Computed values

amorphous SiO<sub>2</sub> surface with an OH density of 4.1 nm⁻², H2O adsorbed on a full inhibitor layer of acetic acid (bound by AcOH + OH* → C2H3O2* + H2O; 3.4 per nm²), lateral cell area 1.45 nm², under 10 Pa of gas | transition-state theory on rev-vdW-DF2//r2SCAN+rVV10 (remark: r2SCAN+rVV10 missed its lab check on layers' densities and losses; one patch of a glass that a learned potential made; the slab has a lower form) | common logarithm of the fraction of sites occupied by the intact molecule at equilibrium at 250 °C, disregarding reactions: -7.0